Calculations on the reaction AlMe2(OiPr) → C5H12AlO* + H* (by C-H scission; AlMe2(OiPr) = isopropoxodimethylaluminium) at a full inhibitor layer of acetylacetone (enol) (bound by Hacac → C5H7O2* + ½ H2; 2.7 per nm²) on bare (111) face of copper (A = 1.48 nm² per cell) with r2SCAN+rVV10 (remark: not checked against measurements; the inhibitors move aside, over an unknown barrier) yield a transition-state energy (relative to the separated reactants) of 0.81 eV, an activation barrier (from the adsorbed state) of 2.07 eV, a shift of the transition-state energy by the inhibitor (inhibited less uninhibited surface, each at its best site) of 1.55 eV and a reaction energy (from the separated reactants to the adsorbed products) of -1.23 eV.